Mo6SbAs (space group Pm-3) by HSE06 → density of states within about 0.4 eV of the Fermi level 0.419 states/eV per atom
V6CrGa (space group Pm-3), In atom occupying a Ga lattice site, 1 in 4 by PBEsol → density of states within about 0.4 eV of the Fermi level 1.059 states/eV per atom
Ag2IrF6 (space group P-31m), neutral Ag vacancy, 27-atom cell by r²SCAN → density of states within about 0.4 eV of the Fermi level 0.365 states/eV per atom, net spin moment of the cell 4 μB, largest spin moment on one atom 0.708 μB
gold, Rh at a substitutional site, 1 in 27 by MN15-L (remark: doubtful) → density of states within about 0.4 eV of the Fermi level 0.255 states/eV per atom
Pt2Pd7 (space group P-31m), neutral Pt vacancy, 27-atom cell by PBEsol → density of states within about 0.4 eV of the Fermi level 1.633 states/eV per atom
LaCuO3 (space group R-3c), S atom occupying an O lattice site, 1 in 24 by LDA → density of states within about 0.4 eV of the Fermi level 0.270 states/eV per atom
SrMgGaGe2 (space group I-4m2), neutral Mg on the Ga site, 25-atom cell by rev-vdW-DF2 → density of states within about 0.4 eV of the Fermi level 0.351 states/eV per atom
TaW2SnS8 (space group Imm2), neutral Li interstitial defect, 24-atom cell by SOGGA11 (remark: doubtful: the cells may differ in a second way, such as a distortion that only some of them made, so their differences needn't come from the stated change) → density of states within about 0.4 eV of the Fermi level 0.229 states/eV per atom